{"compound": "a-InGaZnO4 (cooling rate 270 K/ps)", "system": "O atom (neighbours Zn at 1.91 Å (which has 5 O), Zn at 2.03 Å (3 O), In at 2.09 Å (5 O), Zn at 2.36 Å (5 O); 2.6 Å from the defect) at interstitial H (charge -1; as H on metal; nearest metals Zn at 1.6 Å, In at 1.8 Å, Zn at 3.0 Å, Ga at 3.2 Å and In at 3.3 Å)", "method": "r2SCAN ΔSCF", "remark": "not checked against measurements; a learned potential made the glass; usually not the lowest form at this charge; includes a lasting rearrangement of the glass; without the cell's charged background, about 0.2 eV higher per unit of positive charge", "core-electron binding energy shift ΔCEBE of O 1s from the O mean in the defect-free film [eV]": -1.16}